Computed values

With DFT (r2SCAN), we obtain for a tin–vacancy defect pair (Sn_In–Vac_P) in InP (charge state 0) (remark: the vacancy's electrons may be shared out unevenly) a Bader charge of In (mean over 2 atoms 4.3 Å from the defect's centre) of 0.82 e, a Bader charge of In (mean over 2 atoms 4.4 Å from the defect's centre) of 0.82 e, a Bader charge of P (one atom 5.1 Å from the defect's centre) of -0.81 e, a Bader charge of P (one atom 5.2 Å from the defect's centre) of -0.82 e and a Bader charge of In (one atom 5.3 Å from the defect's centre) of 0.81 e.